compound  space group  case  theory  remark  result
NdAuSb2  P4/nmm  -  PBEsol  -  formation energy per atom -0.74 eV per atom
Sr2Rh3PdGe4  P-4m2  neutral Ge interstitial, 30-atom cell, from the pure elements  HSE06  doubtful: it includes the strain energy of another functional's geometry  energy of formation 1.44 eV
monoclinic FeTi₂Si₂(010)  C2/m  d_slab = 7.5 Å  mBEEF  -  density of electronic states g(E) within roughly 0.2 eV on either side of the Fermi level 0.603 states/eV per atom; spin polarisation of the electronic states near the Fermi level -4.35 %; maximum site-projected spin moment 2.344 μB
cubic MgYCu₄  F-43m  -  r²SCAN+rVV10  -  density of electronic states g(E) within roughly 0.4 eV on either side of the Fermi level 0.429 states/eV per atom